ordered Mg₀.₂₅Cd₀.₂₅Zn₀.₅S [P4̄2m]
functional: LDA
average volume per atom: 20.9 Å³/atom

TiTa2W [Immm]
functional: PBEsol+DMFT
long-time d-shell moment in the paramagnet (maximum over sites): 0.124 μ_B
max. instantaneous d moment: 1.598 μ_B
mass enhancement factor: 1.048

TaIrAl [I4mm]
functional: HSE06
average volume per atom: 15.1 Å³/atom

HgMn4S2Te3 [R3m]
functional: MS0
remark: not the ground state
net magnetic moment μ: 2.00 μB per atom

ordered Ba₀.₇₅Ca₀.₂₅O [Cmmm]
functional: r2SCAN
density: 5.514 g/cm³
average distance from each atom to its closest neighbor: 2.618 Å
a: 7.615 Å
length of lattice vector b: 10.73 Å
lattice constant c: 3.805 Å
mean bond length between the Ba site and its 6 nearest neighbours: 2.726 Å

CuGaAl [I4mm]
functional: RPA@r2SCAN
formation enthalpy: -0.02 eV per atom

Ag2InAlO4 [P-3m1]
functional: PBEsol
electron band mass: 0.37 m₀

Sr2CuO4 [I4/mmm]
functional: TM
DOS within ~0.2 eV of EF: 0.480 states/eV per atom

CdLaAg₂ [R3̄m]
functional: r2SCAN
DOS within ~0.2 eV of EF: 0.768 states/eV per atom
average vF: 4.655 10⁵ m/s

wurtzite LaN
functional: r2SCANh
computed minimum vertical band gap: 2.435 eV

K₂PdH₂ [I4/mmm]
functional: TM
average volume per atom: 19.9 Å³/atom

SrNiZnGa [R3m]
functional: r2SCAN
density: 5.527 g/cm³
average distance from each atom to its closest neighbor: 2.609 Å
a: 4.221 Å
lattice constant c: 16.44 Å
mean bond length between the Ni site and its 6 nearest neighbours: 2.486 Å